DFT results

With r2SCAN, we obtain for tetragonal LaZnIn₃ (I4mm, No. 107) a number of electrons in occupied 5d states per La atom of 2.2, a La 5d-band center vs. E_F (occupied states) of -2.29 eV, a number of electrons in occupied 4f states per La atom of 0.2, a La 4f-band center vs. E_F (occupied states) of -1.28 eV, a number of electrons in occupied 3d states per Zn atom of 9.9 and a Zn 3d-band center vs. E_F (occupied states) of -8.02 eV.

With r2SCAN, we obtain for hexagonal MnFe₆Ge₆ (P6/mmm, No. 191) a number of electrons in occupied 3d states per Mn atom of 5.6, a Mn 3d-band center vs. E_F (occupied states) of -3.35 eV, a number of electrons in occupied 3d states per Fe atom of 6.8, a Fe 3d-band center vs. E_F (occupied states) of -2.95 eV, a number of electrons in occupied 4s states per Ge atom of 1.5 and a Ge 4s-band center vs. E_F (occupied states) of -9.39 eV.

With r2SCAN, we obtain for cubic ZrCoRhSn (F-43m, No. 216) a number of electrons in occupied 4d states per Zr atom of 3.1, a Zr 4d-band center vs. E_F (occupied states) of -2.91 eV, a number of electrons in occupied 3d states per Co atom of 7.8, a Co 3d-band center vs. E_F (occupied states) of -2.45 eV, a number of electrons in occupied 4d states per Rh atom of 8.4 and a Rh 4d-band center vs. E_F (occupied states) of -3.12 eV.

Calculations on C30H40N2O2S4 (P-1) with r2SCAN+rVV10 yield a number of electrons in occupied 2p states per N atom of 3.1, a centroid of the occupied N 2p PDOS (E_VBM = 0) of -5.91 eV, a number of electrons in occupied 3p states per S atom of 3.8 and a centroid of the occupied S 3p PDOS (E_VBM = 0) of -4.30 eV.

With r2SCAN, we obtain for trigonal SrPtPuO₆ (P-31c, No. 163) a number of electrons in occupied 5d states per Pt atom of 7.5, a centroid of the occupied Pt 5d PDOS (E_VBM = 0) of -4.21 eV, a number of electrons in occupied 6d states per Pu atom of 1.5, a centroid of the occupied Pu 6d PDOS (E_VBM = 0) of -4.45 eV, a number of electrons in occupied 5f states per Pu atom of 4.8 and a centroid of the occupied Pu 5f PDOS (E_VBM = 0) of -1.97 eV.

With r2SCAN+rVV10, we obtain for triclinic C₉H₁₀N₂O (P-1, No. 2) a number of electrons in occupied 2p states per N atom of 3.4 and a centroid of the occupied N 2p PDOS (E_VBM = 0) of -5.28 eV.

With r2SCAN+rVV10, we obtain for C10H12O2 (P-1) a number of electrons in occupied 2p states per C atom of 2.9, a centroid of the occupied C 2p PDOS (E_VBM = 0) of -3.64 eV, a number of electrons in occupied 1s states per H atom of 0.6, a centroid of the occupied H 1s PDOS (E_VBM = 0) of -5.06 eV, a number of electrons in occupied 2p states per O atom of 4.7 and a centroid of the occupied O 2p PDOS (E_VBM = 0) of -3.39 eV.

With r2SCAN+rVV10, we obtain for monoclinic Hf₂ZrS₆ (C2/m, No. 12) a number of electrons in occupied 5d states per Hf atom of 2.6, a number of electrons in occupied 4d states per Zr atom of 2.6, a number of electrons in occupied 3p states per S atom of 4.6 and a centroid of the occupied S 3p PDOS (E_VBM = 0) of -2.37 eV.